Calculated properties

DFT-PBE predicts that a (100) slab of PdNiGe2 (Pmn21, #31) (t_film = 3.5 Å) (remark: doubtful: it includes the strain energy of another functional's geometry) has a surface energy γ of 1.0 J/m^2.
PET-OMat-S (machine-learned potential) predicts that the (100) surface of CoZrP2 (P4/nmm) (5.4 Å film) has a surface energy γ of 1.6 J/m^2.
SevenNet-0 (machine-learned potential) predicts that the (110) surface of RuTi (Pm-3m) (12.8 Å film) has a surface energy γ of 1.6 J/m^2.
MS2 gives the (110) surface of zinc-blende GaP (F-43m) (17.3 Å film) (remark: doubtful: it includes the strain energy of another functional's geometry) a surface energy γ of 0.9 J/m^2. In the lab, it shows a surface energy of 1.9 J/m² (zinc-blende, (110) face).
r²SCAN+SOC gives the (010) surface of W2MoGeSi5 (Cm) (9.1 Å film) (remark: doubtful: it includes the strain energy of another functional's geometry) a surface energy γ of 2.2 J/m^2.
DFT (LDA) predicts that a (110) slab of RuCuAl2 (P4/mmm, #123) (t_film = 6.5 Å) (remark: doubtful: it includes the strain energy of another functional's geometry) has a surface energy γ of 2.0 J/m^2.
DFT-PBE predicts that a (11-20) slab of Al2NP (P3m1, #156) (t_film = 3.5 Å) (remark: doubtful: it includes the strain energy of another functional's geometry) has a surface energy γ of 0.4 J/m^2.
DFT-PBE gives a (101) slab of BaMn2P2 (I4/mmm, #139) (t_film = 3.6 Å) (remark: doubtful: it includes the strain energy of another functional's geometry) a surface energy γ of 1.0 J/m^2.